Compound, Method, Electron barrier from AlAs0.125P0.875 into GaP [eV], Hole barrier from AlAs0.125P0.875 into GaP [eV], Theoretical energy gap of AlAs0.125P0.875 [eV], Theoretical energy gap of GaP [eV]
AlAsP (87.5% P)/GaP heterojunction grown on GaP(001), HSE06+SOC, 0.616, -0.472, 2.074, 2.218